First-principles data

| Formula | Case | Theory | Remark | Result |
|---|---|---|---|---|
| amorphous In-Ga oxide (In:Ga = 1:2) | O atom (bonded to 1 In and 3 Ga; 3.17 Å from the defect) at interstitial H (charge -1; as a hydroxyl; nearest metals Ga at 2.5 Å, In at 2.7 Å, Ga at 2.8 Å, Ga at 3.0 Å and In at 3.1 Å) | LAK on r2SCAN geometries | such values missed their lab check; a learned potential made the glass; metals trap two of the electrons, and in HSE06 such forms are almost never as stable as charge +1 | ¹⁷O NMR quadrupolar coupling parameter C_Q 2.56 MHz |
| otherwise H-covered 3C-SiC(001)-2×1 | reaction SiH2Cl2(g) → SiHCl2* + H* (dissociative adsorption) at the two atoms of one dimer (bare Si and bare Si), 1.52 nm² cell | RPBE//r2SCAN+rVV10 | r2SCAN+rVV10 missed its lab check on barriers; a barrierless path may exist | activation energy from the adsorbed state 0.24 eV; transition-state energy relative to the separated reactants 0.45 eV; reverse barrier 2.52 eV; overall energy barrier (largest rise from any state to a later one) 0.45 eV |